DFT results

DFT (r2SCAN) gives Sc at the Σ7 (21-30)[0001] symmetric tilt grain boundary in hcp Ru (one solute atom per 0.61 nm²) (remark: this method missed its lab check) a lowest segregation energy, referenced to a substitutional site in bulk Ru (negative values favour segregation) of -2.06 eV.